1. TiCoGa4Al (No. 123): r²SCAN total magnetic moment per atom 0.00 μ_B/atom
2. NaTaSe2 (No. 187): G0W0 with spin-orbit coupling calculated bandgap energy 0.77 eV
3. Zr2NiGe2PS (No. 129): r²SCAN shear elastic modulus 92 GPa, modulus of elasticity 227 GPa
4. Rb8PbBr7 (P-43m): r2SCAN+rVV10 bulk modulus 14 GPa
5. Ag2S3 (No. 15): r2SCAN+rVV10 crystallographic density D_x 5.36 g/cm^3, formation energy with respect to competing phases 109 meV per atom, E_coh per atom 3.10 eV/atom
6. CaNiGa2 (No. 63): r²SCAN crystallographic density D_x 5.50 g/cm^3, formation energy with respect to competing phases 5 meV per atom, E_coh per atom 3.63 eV/atom, Fermi-level density of states 0.45 per eV per atom
7. Cu2Zn3SiS6 (Cm): HSE formation energy from the elements -0.77 eV/atom
8. LiAgBeGeS4 (Pc): HSE calculated min. direct gap 3.26 eV, calculated band gap with SOC 3.16 eV, crystallographic density D_x 3.50 g/cm^3, formation energy with respect to competing phases 5 meV per atom
9. K2Sb4O11 (R-3c): HSE calculated min. direct gap 2.49 eV
10. TaW3Ir4Pt4 (No. 38): r²SCAN shear elastic modulus 149 GPa, modulus of elasticity 388 GPa
11. CrCoSi2 (No. 4): r²SCAN calculated bandgap energy 0.00 eV
12. W12Ni23 (No. 25), spin polarisation off: r²SCAN formation energy from the elements 0.03 eV/atom
13. rock salt zirconium monoarsenide: r²SCAN crystallographic density D_x 6.78 g/cm^3, formation energy with respect to competing phases 65 meV per atom, E_coh per atom 5.55 eV/atom, Fermi-level density of states 0.50 per eV per atom
14. CaMg2Al6O12 (No. 174): HSE low-frequency dielectric constant 13.2
15. NaTiO(PO4) (No. 14): r²SCAN shear elastic modulus 58 GPa, modulus of elasticity 146 GPa
16. RbKNaTlF6 (No. 14): r²SCAN total magnetic moment per atom 0.00 μ_B/atom
17. TaGa2Al (No. 119): r²SCAN volume per atom 15.5 Å³ per atom
18. Ta2NbW5Os(601) surface (No. 12): r²SCAN workfunction 4.44 eV
19. Zn2Sc3In5Sn2O18 (P-1), (01-1) surface: r²SCAN γ_surf 1.19 J/m^2
20. Y6WO12 (R-3), (0001) surface: r²SCAN γ_surf 0.89 J/m^2
21. Cs2Cd3S4 (C2): r²SCAN crystallographic density D_x 4.53 g/cm^3, E_coh per atom 2.85 eV/atom
22. KZr4O3 (R-3m): r²SCAN shear elastic modulus 82 GPa, modulus of elasticity 204 GPa
23. NaSr6Ni8Ir2Zn3Si2 (No. 164): r2SCAN+rVV10 elongation of the crystal's equilibrium form 1, equilibrium crystal shape (ECS) flatness 3.45, proportion of the equilibrium particle surface occupied by the dominant facet type 65 %, surface energy weighted by Wulff facet area fractions 0.62 J/m^2, formation energy at a particle size of 5 nm -0.132 eV/atom, ECS sphericity 0.70
24. YIrSe3 (No. 62): r²SCAN total magnetic moment per atom 0.00 μ_B/atom